compound, space group, case, method, result
rhombohedral TiScC2, R-3m, "+2% uniaxial strain along [0001], other dimensions held", PBEsol, "near-Fermi-level density of states (DOS, window half-width ≈ 0.2 eV) 0.433 states/eV per atom; ⟨v_F⟩ 5.538 10⁵ m/s; elastic strain energy 4.163 meV/atom; uniaxial stress σ (positive in tension) 6.845 GPa"
orthorhombic AuLi2P, Cmcm, -, PBE, softest optical mode frequency at q = 0 (negative if unstable) -59.24 1/cm